DFT results

HSE06 run on Al12NbTi3 [Im-3m] (remark: doubtful: it includes the strain energy of another functional's geometry) finished: E_form = -0.4 eV atom⁻¹
PBEsol run on SnHgAg2S4 [Pmn2_1] finished: E_form = -0.2 eV atom⁻¹
WC run on Hg5SeTe4 [I-4] (remark: doubtful: it includes the strain energy of another functional's geometry) finished: E_form = -0.2 eV atom⁻¹
PBEsol run on Rh12Ir3Fe [P4/mmm] finished: E_form = 0.0 eV atom⁻¹